Simulation summary

Crystal, Symmetry, Functional, Remark, Mean distance from the Cu site to its 4 nearest neighbours [Å]
Sn₅CuO₆, Pm, r2SCAN+D3(BJ), -, 1.956
BeCu3O4, Cm, DFT-PBE, -, 1.970
brannerite-type CuV2O6, C2/m, DFT-PBEsol, not the ground state, 2.039
MgCuZn2O4, Pm, DFT-PBEsol, -, 1.971
CuGaSTe, Pm, DFT-PBE, -, 2.571
Mg₃Cu₅O₈, Pm, DFT-PBE, -, 1.973